Simulation summary

compound & symmetry & case & theory & B$_{0}$ [GPa] & measured \\
\hline
W2Ir3B5 & Imm2 & - & r2SCAN+rVV10 & 331 & - \\
La3Rh6Ir3SiB5 & P-62m & - & r2SCAN & 212 & - \\
CaMg$_{2}$Hg$_{6}$ & P$\bar{3}$m1 & - & PBEsol & 52 & - \\
Zr$_{2}$ZnSi$_{2}$As$_{2}$ & P$\bar{4}$m2 & - & PBEsol & 115 & - \\
La$_{3}$Cu$_{2}$GaO$_{9}$ & P$\bar{3}$c1 & - & r2SCAN+U & 175 & - \\
Lu5CN4 & I4/mmm & - & r2SCAN & 175 & - \\
Zr$_{3}$Te$_{2}$I$_{6}$ & P$\bar{3}$m1 & - & r2SCAN+rVV10 & 23 & - \\
CsTiWO$_{4}$(AsO$_{4}$) & P3 & - & r2SCAN & 17 & - \\
Sn$_{2}$TeS$_{3}$Cl$_{2}$ & P1 & - & r2SCAN+rVV10 & 20 & - \\
LuBiO$_{2}$ & R$\bar{3}$m & - & r2SCAN & 121 & - \\
α-TeO2 & P41212 & - & r2SCAN & 40 & bulk modulus = 44.4 GPa (paratellurite, powder, isothermal, diamond anvil cell XRD) \\
BeAs2O6 & P42/mnm & - & r2SCAN & 224 & - \\
ZnCo$_{2}$Se$_{4}$ & C2/m & - & r2SCAN+rVV10 & 81 & - \\
LiMgTi2TaC2O3 & P63mc & - & r2SCAN & 179 & - \\
wolframite-type ScTaO4 & P2/c & no spin & r2SCAN+U & 190 & - \\
Li$_{3}$Ti$_{4}$Pd$_{2}$Pt$_{2}$In$_{3}$Sn & Cm & - & r2SCAN+rVV10 & 131 & - \\